{"formula": "MoO(OH)Br2 bound to the silicon-terminated (10-11) face of hexagonal-phase MoSi2", "xc": "rev-vdW-DF2", "net charge of the adsorbed species by Bader analysis [e]": -1.79, "Δφ on adsorption at 1.07 nm² per adsorbate [eV]": 0.25, "ω_max of the adsorbate (harmonic) [cm-1]": 3469}
{"formula": "MeOH adsorbed on hydroxylated hexagonal La2O3(0001), with 10.0 OH per nm²", "case": "coverage 0.83 per nm², intact", "xc": "r²SCAN+rVV10", "remark": "one of several forms of this termination; the surface is metastable, as it has a lower form; a bond of the surface opens", "net charge of the adsorbed species by Bader partitioning [e]": -0.05, "ΔE_vac on adsorption [eV]": 0.06}
{"formula": "NEt3 adsorbed on TiN(111), with a full layer of NH in the places of the next N", "case": "coverage 1.08 per nm², intact", "xc": "r²SCAN+rVV10", "remark": "an idealized termination", "net charge of the adsorbed species by Bader partitioning [e]": 0.01, "work function shift upon adsorption [eV]": -0.23}
{"formula": "1,2,4-triazole adsorbed on amorphous HfO2 with 6.7 OH per nm²", "case": "coverage 0.84 per nm², intact", "xc": "r²SCAN+rVV10", "remark": "one small patch, and a learned potential made the glass", "net charge of the adsorbed species by Bader partitioning [e]": 0.03, "ΔE_vac on adsorption [eV]": -0.13}
{"formula": "BCl3 adsorbed on amorphous InGaZnO4 with 6.9 OH per nm²", "case": "coverage 0.86 per nm², intact", "xc": "r²SCAN+rVV10", "remark": "one small patch, and a learned potential made the glass; the surface is metastable, as it has a lower form; a bond of the surface opens", "net charge of the adsorbed species by Bader partitioning [e]": 0.04, "ΔE_vac on adsorption [eV]": 0.42}
{"formula": "GeH4 adsorbed on bare AlN(10-10)", "case": "coverage 1.08 per nm², intact", "xc": "r²SCAN+rVV10", "remark": "at best metastable, as a reacted form is lower in r2SCAN+rVV10", "net charge of the adsorbed species by Bader partitioning [e]": -0.04, "ΔE_vac on adsorption [eV]": -0.46}
{"formula": "tricarbonyl(1,3-cyclohexadiene)ruthenium adsorbed on bare W(110)", "case": "coverage 0.88 per nm², intact", "xc": "r²SCAN+rVV10", "remark": "at best metastable, as a reacted form is lower in r2SCAN+rVV10", "net charge of the adsorbed species by Bader partitioning [e]": -3.24, "work function shift upon adsorption [eV]": -0.88}
{"formula": "BCl3 adsorbed on bare monoclinic ZrO2(-111)", "case": "coverage 0.75 per nm², intact", "xc": "r²SCAN+rVV10", "net charge of the adsorbed species by Bader partitioning [e]": 0.06, "ΔE_vac on adsorption [eV]": 0.71}
{"formula": "CCHCHCHCHO(ads) on Rh(211)", "xc": "rev-vdW-DF2", "net charge of the adsorbed species by Bader analysis [e]": -0.81, "Δφ on adsorption at 1.07 nm² per adsorbate [eV]": -0.36, "ω_max of the adsorbate (harmonic) [cm-1]": 3024}
{"formula": "MeSO3H adsorbed on bare Ru(0001)", "case": "coverage 0.99 per nm², intact", "xc": "r²SCAN+rVV10", "remark": "at best metastable, as a reacted form is lower in r2SCAN+rVV10", "net charge of the adsorbed species by Bader partitioning [e]": -0.06, "work function shift upon adsorption [eV]": -1.61}
{"formula": "Ti(cyclo[CCHCHCHCH])(N(CH3)2)3 adsorbed on Al-terminated γ-TiAl(110)", "xc": "rev-vdW-DF2", "net charge of the adsorbed species by Bader analysis [e]": -1.51, "Δφ on adsorption at 1.83 nm² per adsorbate [eV]": -0.69, "ω_max of the adsorbate (harmonic) [cm-1]": 3136}
{"formula": "atomic B adsorbate/Mo(111) system", "xc": "rev-vdW-DF2", "net charge of the adsorbed species by Bader analysis [e]": -0.78, "Δφ on adsorption at 1.2 nm² per adsorbate [eV]": 0.09, "ω_max of the adsorbate (harmonic) [cm-1]": 542}